| Crystal | Space group | System | Method | Remark | Result |
|---|---|---|---|---|---|
| freestanding Hf0.5Zr0.5O2 membrane with (001) faces and 6 cation layers, derived from the tetragonal P42/nmc polymorph | - | indexed on a 3.6 × 3.6 × 5.2 Å cell, Hf and Zr in alternate planes, with 2 HCl taken up on each face per 26 Å² cell | r2SCAN+rVV10 | not checked against measurements; sensitive to the arrangement of H | abs. face-to-face vacuum-level offset 0.00 eV; ionization energy shift with respect to the bare film (referenced to the bulk band edge, average of both faces) 1.00 eV |
| Al-substituted Hf site in an a-HfO2 layer stack contacted by TaN(001) electrodes | - | 8.9 Å from the electrode's outer plane at interface 2, in the amorphous HfO2, at a site bonded to 6 O, 8.0×10¹³ per cm² | HSE06 | one site in one model; the defect moves or rebonds away from this site | change in the electrode's Bader electron count caused by the defect -0.03; nearest-neighbor distance of the Al atom, to O 1.81 Å; net Bader charge of the Al atom 2.58 e |
| Ru replacing one Ni atom at a depth of 0.7 Å in Ni-terminated δ-Ni2Si(100) | - | axes b < a < c | rev-vdW-DF2 | this method missed its lab check on pure metals; the clean slab may be magnetic | substitution energy ΔE_sub (Ru source: solid Ru, Ni sink: bulk ferromagnetic Ni) 0.82 eV |
| (0001) surface of β-Si3N4 covered by 6.0 NH2 and 6.0 NH per nm² | - | reaction N-H* + RuCp2 → N-Ru(C5H5)* + CpH (first ligand exchange), 1.50 nm² cell | r2SCAN+rVV10 | - | length of the newly formed Ru-N bond in the product 1.90 Å |
| W in place of Ti at the 180° domain wall on (100) in tetragonal BaTiO3 | - | with a and b clamped to SrTiO3, charge +2, defect at (0.5, 0.5, 0.5) of the non-polar parent's cell, one defect per 65 Å² of wall, wall moving held flat | LDA on r2SCAN+rVV10 geometries | not checked against measurements; may not be converged with the cell's length | energy barrier for moving the defect-free domain wall over the same wall area 0.350 eV |
| an isolated pair of neutral As and Tc atoms | - | lowest electronic state found, head-on collision, by centre-of-mass energy | scalar-relativistic CCSD(T) | not checked against measurements | r_min at 3000 eV 0.4501 Å |
| amorphous HfO2 with 6.7 OH/nm² | - | reaction O-H* + Ru(PhEt)(Et-chd) → O-Ru(PhEt)(Et-chd·H)* (Ru(PhEt)(Et-chd) = (1-ethyl-1,4-cyclohexadiene)(ethylbenzene)ruthenium), 1.19 nm² cell | HSE06-D3(BJ)//r2SCAN+rVV10 | r2SCAN+rVV10 missed its lab check on barriers; a lower path may exist; a structure isn't fully relaxed; crowded by its periodic images; one patch of a glass that a learned potential made | ΔE‡ (from the adsorbed state) 1.54 eV; saddle-point energy relative to the isolated reactants -0.10 eV |
| adsorbate-free NiAl(110) paired with non-crystalline HfO2 bearing 6.7 OH per square nanometre | - | initial uptake of tetrakis(dimethylamido)hafnium with no inhibitor, precursor at 10 Pa | transition-state theory on r2SCAN+rVV10 (no better than guessing on published processes) | this method missed its lab check on sticking probabilities; first steps on ideal surfaces, not a film's selectivity; one patch of a glass that a learned potential made; this approach missed its lab check on selectivity; uptake on NiAl(110) may be too high | log₁₀ of the uptake-rate ratio of NiAl(110) to HfO2 at 150 °C 0.0; log₁₀ of the uptake-rate ratio of NiAl(110) to HfO2 at 250 °C 0.0; log₁₀ of the uptake-rate ratio of NiAl(110) to HfO2 at 350 °C 0.0 |
| elementary step SiH3CH3* → CH3* + SiH3* on the Ru/Si-terminated (110) surface of RuSi in the CsCl structure type | - | - | harmonic transition-state theory on optB88-vdW//rev-vdW-DF2 | the same calculation in rev-vdW-DF2 missed its lab check on barriers; it probably has a faster way to split | log10(kf/s⁻¹) at 200 °C -1.5; log10(kf/s⁻¹) at 300 °C 0.9; log10(kf/s⁻¹) at 400 °C 2.7; log10 of the reverse rate constant in s⁻¹ at 300 °C, per site at unit coverages 6.0; log10 of the probability of reaction per surface impingement from the gas at 300 °C -2.9 |
| the gas-phase reaction Ni(iPr-dad)2 → Ni(iPr-dad) + iPr-dad | - | iPr-dad: 1,4-diisopropyl-1,4-diazabutadiene | r2SCAN+rVV10//PBE0-D3(BJ) | not checked against measurements; a ground state's spin is unsure | molar reaction enthalpy at 298 K 289.7 kJ/mol |
| amorphous InGaZnO4 | - | O atom (bonded to 1 Ga and 2 Zn; 3.90 Å from the defect) at an O vacancy holding one H (charge -1; as H on metal; the missing O was bonded to 3 In and 1 Zn; nearest metals Zn at 1.6 Å, In at 1.9 Å, In at 2.4 Å, In at 2.4 Å and Ga at 3.5 Å) | LAK on r2SCAN geometries | such values missed their lab check; a learned potential made the glass; metals trap two of the electrons, and in HSE06 such forms are almost never as stable as charge +1 | C_Q(¹⁷O) 5.52 MHz |
| amorphous InGaZnO_x (In/Ga/Zn molar ratio 1/1/4) | - | Zn atom (bonded to 5 O; 3.71 Å from the defect) at an O vacancy (charge 0; the missing O was bonded to 2 Ga and 1 Zn; nearest metals Ga at 1.4 Å, Ga at 1.6 Å, Zn at 1.7 Å, Ga at 3.1 Å and Ga at 3.5 Å) | r²SCAN | not checked against measurements; a learned potential made the glass; with the core hole its sign may differ | initial-state contribution to the Zn 1s binding energy shift from the average over Zn atoms in the defect-free film 0.00 eV; defect-induced initial-state shift in the Zn 1s binding energy of the same atom -0.09 eV |
| 3C-silicon carbide | F-43m | substitutional Cl on the C site, charge +3 | r²SCAN | - | Cl self-force constant (same in all directions) 11.1 eV/Å² |
| splitting of cyclo[CH(SiCl2)CHCHCHCH]* into cyclopentadienyl* and SiCl2* on C54-type TiSi2(111) with Si termination | - | - | optB88-vdW//rev-vdW-DF2 | the same calculation in rev-vdW-DF2 missed its lab check | Ea from the adsorbed reactant 0.38 eV |
| amorphous SiOCN containing 11 atomic percent hydrogen (modeled as Si40O40N18C10H14) | - | reaction Si-C + HF → Si-F + H-C of one molecule with one Si-C bond, at one 1.98 Å bond picked for a low product, with the attacked Si bonded to 3 O and 1 C, and the leaving C to 2 H and 2 Si at angles of 101°, 102° and 140° to the bond, at the transition state | r2SCAN+rVV10 | the glass is a bond-switching model | partial charge of the attacked silicon from Bader analysis 3.09 e; QTAIM charge of the leaving C atom -1.38 e; Bader charge on the F atom of the molecule -0.80 e; atoms-in-molecules (AIM) net charge of the transferred hydrogen 0.60 e |
| one Ti atom on free-standing monolayer 1T-HfS2 with two S vacancies, one in each face and as close as they can be | - | - | HSE06+rVV10 on r2SCAN+rVV10 geometries | the same calculation in r2SCAN+rVV10 missed its lab check; the highest hop lies on one face, not in the crossing | ETS (through-sheet penetration, free atom = 0) -2.57 eV; transition-state energy for passing through the sheet, relative to an adatom on the pristine sheet 1.22 eV |